Calculations on H_i in ordered Ga0.125Al0.875N (space group Cm, No. 8) (an ordered alloy) with DD-RSH-CAM yield a distance from the H atom to its nearest neighbour, N (charge +1) of 1.00 Å and a distance from the H atom to its nearest neighbour, Al (charge -1) of 1.75 Å.